Computed values

At the r2SCAN+U level, ZnFe(CO3)2 (#148) shows a spin-spiral energy gain over the lowest collinear state of 0.0 meV per magnetic atom, a deviation from collinearity of the nearest mutually rotated spins in the spin spiral of 0.00 ° and a spin-spiral rotation angle per unit length of 0 ° per nm.

At the the RPA on formation and cohesion (on r2SCAN's orbitals) level, Cd4TeSe3 (#25) shows an atomisation energy per atom within the random phase approximation (RPA) of 2.35 eV/atom and a RPA energy of formation ΔEf of -0.68 eV/atom.